Calculated properties

Calculations on InCd2CuS4 [I-42m, No. 121] with an optimally tuned hybrid (PBE-based) yield a tuned SR EXX fraction of 26.9 % and a quadratic spread of the Wannier function used to tune the functional of 0.70 Å².

With DFT-LDA, we obtain for the (10-10) surface of NiAuSn2 [P-3m1] (no spin) a work function of 4.6 eV.

Calculations on Ir4BiBa5O18 [P1, No. 1] with r2SCANh yield an atomic volume of 16 A^3/atom.

Calculations on the (101) surface of MgHgSi2P4 [I-4] with r2SCAN+rVV10 (remark: may be polar) yield an E_surf of 1.1 J/m².

With r2SCAN meta-GGA, we obtain for YHfSn [I4/mmm] a site magnetic moment (max.) of 0.59 μ_B, a saturation magnetic polarisation Js of 0.22 T, an absolute DOS spin polarization at EF of 2 % and a magnetic energy difference ΔE = E_other − EFM (lowest-energy other order) of 10 meV per magnetic atom.

Calculations on strontium dialuminate [C2/c, No. 15] with a fit to the RPA's screening (on r2SCAN's bands) yield a range-separation parameter μ of 1.36 Å⁻¹.

With r2SCAN+rVV10, we obtain for NbZr3O(110) surface [Pm-3m, No. 221] a work function of 3.2 eV.

With r2SCAN meta-GGA, we obtain for AlMg8Sb7F40(210) surface [P1, No. 1] an E_surf of 0.3 J/m².

Calculations on MgGd2O4 [Pnma, No. 62] with r2SCAN meta-GGA yield a density ρ of 7.16 g/cm3, an energy above the convex hull of competing phases of 223 meV per atom and a cohesive energy per atom of 6.30 eV/atom.

Calculations on a neutral Va_{N} center in ZrSc2N [Immm, No. 71] with r2SCAN meta-GGA yield a total magnetic moment difference (cell with one vacancy minus perfect cell) of 0.00 μ_B.

Calculations on barium superoxide [C2/c, No. 15] with r2SCAN meta-GGA yield an atomic volume of 14 A^3/atom.

With r2SCAN meta-GGA, we obtain for Ti2ScN(021) surface [Cmmm, No. 65] a work function of 3.2 eV.